Simulation summary

DD-r²SCAN predicts that the Va_{O}–Sc_{Hf} complex in monoclinic hafnium(IV) oxide (on the O site with 3 Hf neighbours at a mean 2.08 Å, net spin 1 μB at charge +2 and 0 μB at charge +1) (remark: the host also self-traps holes; such values missed their lab check) has a vertical optical ionization energy, hole to the valence band, initial charge state +2 of 2.26 eV.
HSE06 predicts that the N_{O}–Al_{Si} complex in alpha-quartz silicon(IV) oxide (#154) (in its lowest form at each charge) (remark: the supercell may bias an open shell's anisotropy; depends on the cell's size; not checked against measurements) has a min eig(P_ij), elastic dipole tensor, q = +1, E_F − E_VBM = 0 (positive for expansion) of -23.5 eV, an elastic dipole tensor, middle principal component, q = +1, E_F at VBM, positive if the defect expands the lattice of 5.9 eV and a largest principal elastic dipole component, q = +1, Fermi level referenced to and set at the VBM (positive sign for lattice dilation) of 10.0 eV.